Simulation summary

GaBP2 (P3m1), -0.8% biaxial strain in the (11-20) plane by r2SCAN → strain energy 1.843 meV/atom, ⟨σ_∥⟩ (tension positive) -2.359 GPa
C9H5N (P-1), -1.5% biaxial strain in the (010) plane by r2SCAN+rVV10 → strain energy 0.966 meV/atom, ⟨σ_∥⟩ (tension positive) -1.047 GPa
Ga2Al8P4Sb5As (C2), +2% biaxial strain in the (001) plane by CHGNet 0.3.0 (machine-learned potential) → strain energy 2.582 meV/atom, ⟨σ_∥⟩ (tension positive) 0.736 GPa
beta-oxygen (O), +2% biaxial strain in the (0001) plane by SevenNet-0+D3(BJ) (machine-learned potential) (remark: doubtful: it relaxed to a cell whose proportions differ from the given one's by over 8%) → strain energy 1.372 meV/atom, ⟨σ_∥⟩ (tension positive) 0.555 GPa